Simulation summary

Calculations on Ga3OsBa (Pm-3m, No. 221) with r²SCAN yield an unscreened intraband plasma energy of 2.92 eV, a lowest bulk plasmon energy of 12.62 eV, an interband transition threshold of 0.43 eV, a solar energy absorption of an opaque layer of 62 %, a daylight transmittance of a 10 nm film of 35 % and a mean ε2 over 800–2500 nm (interband only, no Drude term) of 7.1.
Calculations on Rh4Fe3Mg (R-3m, No. 166) with r²SCAN yield an unscreened intraband plasma energy of 4.34 eV, a solar energy absorption of an opaque layer of 41 %, a daylight transmittance of a 10 nm film of 13 %, a spectral width of the indefinite-permittivity range of 0.00 eV and a mean ε2 over 800–2500 nm (interband only, no Drude term) of 23.
With r²SCAN, we obtain for Sr3Ni2Zn4 (C2/m) an unscreened intraband plasma energy of 3.50 eV, a minimum unscreened ħω_p over polarizations of 2.35 eV, a lowest bulk plasmon energy of 10.49 eV, a localised surface plasmon Q factor (−ε_1/ε_2) for 633 nm light of 0.58, a solar energy absorption of an opaque layer of 35 % and a daylight transmittance of a 10 nm film of 34 %.
Calculations on Fe3GeTe2 (P63/mmc, No. 194) with r²SCAN+rVV10 yield an unscreened intraband plasma energy of 3.24 eV, a minimum unscreened ħω_p over polarizations of 2.06 eV, a lowest bulk plasmon energy of 18.46 eV, a solar energy absorption of an opaque layer of 51 %, a daylight transmittance of a 10 nm film of 26 % and a spectral width of the indefinite-permittivity range of 0.00 eV.